First-principles data

formula; space group; theory; real relative permittivity (n² − k²) at 633 nm; imaginary dielectric function ε_2(633 nm)
CaPdZn₄; F-43m, no. 216; r2SCAN meta-GGA; -8.7; 38
HfTi₄N₆; Cmcm, no. 63; r2SCAN meta-GGA; 5.4; 2.5
Sn₄S₅; I4/m, no. 87; r2SCAN+rVV10; 12; 4.4
SrPt₅Sb₂; Immm, no. 71; r2SCAN meta-GGA; -4.3; 17
LaYNiCu; F-43m; r2SCAN meta-GGA; 0.59; 13
CeRuSi; P4/nmm, no. 129; r2SCAN meta-GGA; 4.8; 17
CaAlSn; Pnma; r2SCAN meta-GGA; -3.0; 21
Ca₆Bi₂ON; Fm-3m, no. 225; r2SCAN meta-GGA; 5.2; 0.68
Sr₂Au₃Ga₄Bi; P-4m2, no. 115; r2SCAN meta-GGA; -7.4; 18
SrC; C2/m, no. 12; r2SCAN+rVV10; -1.2; 3.5
CaLaPt; P4/mmm, no. 123; r2SCAN meta-GGA; -7.5; 13
BaMg3Cu; Pm-3m; r2SCAN meta-GGA; -0.55; 23
CaCuAgGe₂; I-4m2, no. 119; r2SCAN meta-GGA; 1.9; 8.9
HfAuZn₁₁; C2/m, no. 12; r2SCAN meta-GGA; -1.9; 28
CaSc₅Au₆; Immm, no. 71; r2SCAN meta-GGA; -3.6; 6.4
TbHg₃; P6₃/mmc, no. 194; r2SCAN meta-GGA; -13; 14
CaMg₅In₆; Immm, no. 71; r2SCAN meta-GGA; -20; 19
La₂NTe; P4/nmm, no. 129; r2SCAN+rVV10; 3.3; 2.4
LaMg₂Sn₂; I4/mmm, no. 139; r2SCAN meta-GGA; -0.12; 18
V₆MoIr; Amm2, no. 38; r2SCAN meta-GGA; -4.5; 30
Zr₅N₂; C2/c, no. 15; r2SCAN meta-GGA; 0.31; 17
MgPt₅Sb; P4/mmm, no. 123; r2SCAN meta-GGA; -6.5; 35
Ni3In2Sn; P6/mmm; r2SCAN meta-GGA; -6.6; 13
Y₂Zn₃Ge; Pmm2, no. 25; r2SCAN meta-GGA; -2.7; 11